[VASP (PBEsol with hybrid band edges)] Al-doped 4H-SiC (10^19.6 cm⁻³) grown at 2200 °C with an anion share of 0.8: common logarithm of the number of holes per cubic centimeter = 17.17, acceptor transition level relative to the VBM = 0.354 eV, supersaturation of the dopant = -0.595 eV
[HSE (33% exact exchange) defect energies in mass action] GaAs with 10^20 zinc dopant atoms per cubic centimetre, synthesized at 900 °C with the anion share set to 0.6: common logarithm of the number of holes per cubic centimeter = 20.00, log10 of the solid solubility limit in atoms/cm³ = 20.15, supersaturation of the dopant = -0.0796 eV